Calculated properties

the gas-phase dissociative ionization e⁻ + RhCl(PF3) → RhCl + PF3⁺ + 2 e⁻
functional: r2SCAN-D4//ωB97X-D3(BJ)
remark: not checked against measurements; a ground state's spin is unsure
reaction threshold energy from thermochemistry at 0 K: 13.17 eV

transition state 3 for aqueous-phase rupture of the Si–N bond by HF in a Si(NH2)3-NHSiH3 cluster representing silicon nitride, 3 further explicit waters, etchant at 1 mol/L, associative path; at this point: H transfer
functional: ωB97M-V/SMD//B3LYP-D4
bond order (Wiberg) of the Si–N linkage to the departing fragment: 0.41
partial charge on the central Si from IAO population analysis: 1.77 e
IAO partial charge of the leaving nitrogen atom: -0.95 e

dissociative electron attachment to gas-phase Ta(NH2)4 producing Ta(NH2)3⁻ and NH2
functional: B2GP-PLYP-D3(BJ)//ωB97X-D3(BJ)
remark: not checked against measurements; spin-contaminated
reaction threshold energy from thermochemistry at 0 K: 4.13 eV

a-WO3 with 4.1 OH/nm² (W native oxide model), tris(acetylacetonato)ruthenium adsorbed, supercell area 1.46 nm², p_gas = 10 Pa
functional: transition-state theory on rev-vdW-DF2//r2SCAN+rVV10
remark: not checked against measurements; one patch of a glass that a learned potential made
log10(θ) at adsorption-desorption equilibrium for the intact molecule, 250 °C, reactions ignored: -4.0

gas-phase reaction Zr(NHEt)(NMe2)3 → Zr(NMe2)3 + NHEt
functional: a collision-limit estimate on CCSD(T)//PBE0-D3(BJ)
remark: not checked against measurements
upper-bound log10 k(p→∞) at 200 °C, with k in s⁻¹: -24.2
upper-bound log10 k(p→∞) at 300 °C, with k in s⁻¹: -16.6
upper-bound log10 k(p→∞) at 400 °C, with k in s⁻¹: -11.3

Si(NH2)3-NHCH3 cluster model of SiCN at the first transition state of silicon–nitrogen bond scission by OH⁻ in water, 3 further explicit waters, etchant at 1 mol/L, associative path; at this point: Si-O forms
functional: ωB97M-V/SMD//B3LYP-D4
bond order (Wiberg) of the Si–N linkage to the departing fragment: 0.69
partial charge on the central Si from IAO population analysis: 1.70 e
IAO partial charge of the leaving nitrogen atom: -0.84 e
Wiberg bond index of the forming Si–O bond: 0.17

amorphous InGaZnO4 with a low mass density of 5.24 g cm⁻³, O atom (bonded to 1 Ga and 2 Zn; 2.68 Å from the defect) at an O vacancy holding one H (charge -1; as H on metal; the missing O was bonded to 1 Ga and 2 Zn; nearest metals Zn at 1.3 Å, Zn at 1.6 Å, Ga at 1.7 Å, In at 3.1 Å and Zn at 3.5 Å)
functional: LAK on r2SCAN geometries
remark: such values missed their lab check; a learned potential made the glass; metals trap two of the electrons, and in HSE06 such forms are almost never as stable as charge +1
¹⁷O quadrupolar coupling constant C_Q: 5.02 MHz

Cl-covered Ge(111), reaction SiH4(g) + Cl* → H* + SiH3Cl(g) (exchange with a surface group; the two bonds swap partners) at a surface Ge atom, 1.25 nm² cell
functional: RPBE//r2SCAN+rVV10
remark: not checked against measurements
adsorption energy of the reactant before it reacts (negative values mean binding): 0.07 eV
reaction energy ΔE, separated reactants → separated products: -0.42 eV
energy of reaction from isolated reactants to adsorbed products, before any product desorbs: -0.30 eV
energy cost of desorbing the gaseous product from the surface: -0.12 eV

the reaction CH3CH2CH2* → CH3CHCH2* + H* on Rh(211)
functional: RPBE//rev-vdW-DF2
activation barrier relative to the adsorbed reactant: 0.19 eV

Si2N2O [Cmc21], N on O's site next to a vacancy of O, charge 0, spin 1/2, about Cs symmetry, nucleus: O with 2 Si at 1.63 Å, 5.17 Å from the atom with the most spin, mean of 2 alike
functional: r2SCAN on HSE06 geometries
quadrupolar coupling constant χ of oxygen-17: -5.23 MHz
∫(ρ↑ − ρ↓) dV over the atom's Voronoi cell: 0.003 electrons

V_O defect in amorphous In-Ga oxide, In/Ga = 3/1, 180-atom supercell, sample 8
functional: r2SCAN
remark: a learned potential made the glass; not checked against measurements
E_mean over all locally relaxed O sites − E_min (lowest found), charge state +2: 1.52 eV
standard deviation of the energy over all O sites at charge +2, each only locally relaxed: 0.70 eV

gas-phase reaction In(CH2tBu)Cl2 → InCl2 + CH2tBu
functional: r2SCAN-D4//PBE0-D3(BJ)
remark: not checked against measurements
BDE at 298 K: 231.4 kJ/mol